Computed values

gaseous AsH3, name: arsine
functional: r²SCAN-D4//ωB97X-D3(BJ)
adiabatic ionisation energy: 9.72 eV

gaseous i-C3F7I, name: heptafluoro-2-iodopropane
functional: r²SCAN-D4//ωB97X-D3(BJ)
adiabatic ionisation energy: 10.06 eV

gaseous HCOF, name: formyl fluoride
functional: r²SCAN-D4//ωB97X-D3(BJ)
adiabatic ionisation energy: 12.06 eV

gaseous GaHI2, name: hydridodiiodogallium
functional: CCSD(T)//ωB97X-D3(BJ)
remark: not checked against measurements
adiabatic ionisation energy: 9.30 eV
adiabatic EA: 1.56 eV

gaseous CHF2, name: difluoromethyl radical
functional: PBE0-D3(BJ)//ωB97X-D3(BJ)
adiabatic ionisation energy: 8.78 eV

gaseous pyrrole
functional: r²SCAN-D4//ωB97X-D3(BJ)
adiabatic ionisation energy: 7.98 eV

gaseous AlFBr, name: bromofluoroaluminium
functional: CCSD(T)//ωB97X-D3(BJ)
adiabatic ionisation energy: 8.01 eV

gaseous CoF(CO)2, name: dicarbonylfluorocobalt
functional: CCSD(T)//ωB97X-D3(BJ)
remark: not checked against measurements; a large triples correction
adiabatic ionisation energy: 8.49 eV

gaseous SiH3SiH2SiH2
functional: ωB97M-V//ωB97X-D3(BJ)
remark: not checked against measurements
adiabatic ionisation energy: 6.75 eV

gaseous BiH2, name: bismuth dihydride
functional: PBE0-D3(BJ)//ωB97X-D3(BJ)
adiabatic ionisation energy: 8.25 eV

gaseous Si(SiMe3)Cl2, name: dichloro(trimethylsilyl)silicon
functional: PBE0-D3(BJ)//ωB97X-D3(BJ)
adiabatic ionisation energy: 6.79 eV

gaseous RhO3, name: rhodium trioxide
functional: CCSD(T)//ωB97X-D3(BJ)
remark: not checked against measurements; a ground state's spin is unsure
adiabatic ionisation energy: 11.51 eV

gaseous MnO2, name: manganese dioxide
functional: PBE0-D3(BJ)//ωB97X-D3(BJ)
remark: not checked against measurements; the double hybrid and the other functionals disagree; a ground state's spin is unsure
adiabatic ionisation energy: 10.31 eV

gaseous SnF3(NH3), name: amminetrifluorotin
functional: ωB97M-V//ωB97X-D3(BJ)
remark: not checked against measurements
adiabatic ionisation energy: 7.78 eV

gaseous Mn(OH)2, name: dihydroxomanganese
functional: CCSD(T)//ωB97X-D3(BJ)
remark: not checked against measurements
adiabatic ionisation energy: 9.41 eV

gaseous BH2(tBu), name: (tert-butyl)borane
functional: CCSD(T)//ωB97X-D3(BJ)
remark: not checked against measurements
adiabatic ionisation energy to the rearranged cation: 9.24 eV

gaseous CH3OSi(CH3)2OSi(CH3)2OCH2
functional: ωB97M-V//ωB97X-D3(BJ)
remark: not checked against measurements
adiabatic ionisation energy to the rearranged cation: 5.68 eV

gaseous Al(iBu)3, name: triisobutylaluminium (TIBA)
functional: r²SCAN-D4//ωB97X-D3(BJ)
adiabatic ionisation energy: 7.63 eV

gaseous tBu-dad, name: 1,4-di-tert-butyl-1,4-diazabutadiene
functional: r²SCAN-D4//ωB97X-D3(BJ)
remark: the ion is at best metastable
adiabatic ionisation energy: 8.02 eV

gaseous ZrEt3, name: triethylzirconium
functional: ωB97M-V//ωB97X-D3(BJ)
remark: not checked against measurements
adiabatic ionisation energy to the rearranged cation: 4.87 eV

gaseous MgEt, name: ethylmagnesium
functional: ωB97M-V//ωB97X-D3(BJ)
remark: not checked against measurements
adiabatic ionisation energy: 6.38 eV

gaseous Ni(CNMe), name: (methyl isocyanide)nickel
functional: r²SCAN-D4//ωB97X-D3(BJ)
remark: not checked against measurements
adiabatic ionisation energy: 6.60 eV

gaseous Si2F6, name: hexafluorodisilane
functional: r²SCAN-D4//ωB97X-D3(BJ)
adiabatic ionisation energy: 11.16 eV

gaseous Rh(OAc)2, name: bis(acetato)rhodium
functional: r²SCAN-D4//ωB97X-D3(BJ)
remark: not checked against measurements; a ground state's spin is unsure
adiabatic ionisation energy: 8.29 eV

gaseous SiH2I2, name: diiodosilane
functional: r²SCAN-D4//ωB97X-D3(BJ)
remark: not checked against measurements
adiabatic ionisation energy to the rearranged cation: 9.17 eV
adiabatic EA: 1.34 eV
VDE (anion): 2.58 eV

gaseous HfO2, name: hafnium dioxide
functional: CCSD(T)//ωB97X-D3(BJ)
adiabatic ionisation energy: 9.06 eV

gaseous TiCl2(NHtBu), name: (tert-butylamido)dichlorotitanium
functional: ωB97M-V//ωB97X-D3(BJ)
remark: not checked against measurements
adiabatic ionisation energy to the rearranged cation: 7.57 eV

gaseous CuCl(NH2), name: amidochlorocopper
functional: ωB97M-V//ωB97X-D3(BJ)
remark: not checked against measurements; the double hybrid and the other functionals disagree
adiabatic ionisation energy to the rearranged cation: 9.04 eV
electron affinity (vertical): 2.58 eV
adiabatic EA: 2.70 eV
VDE (anion): 3.09 eV

gaseous SiH2Cl, name: chlorosilyl radical
functional: B2GP-PLYP-D3(BJ)//ωB97X-D3(BJ)
adiabatic ionisation energy: 7.82 eV
adiabatic EA: 1.74 eV

gaseous RuO2Br, name: bromodioxoruthenium
functional: B2GP-PLYP-D3(BJ)//ωB97X-D3(BJ)
remark: not checked against measurements; a ground state's spin is unsure
adiabatic ionisation energy: 10.09 eV

gaseous SiCl, name: chlorosilylidyne radical
functional: PBE0-D3(BJ)//ωB97X-D3(BJ)
adiabatic ionisation energy: 7.45 eV

gaseous Si(SiH3)F, name: fluoro(silyl)silicon
functional: r²SCAN-D4//ωB97X-D3(BJ)
adiabatic ionisation energy: 8.06 eV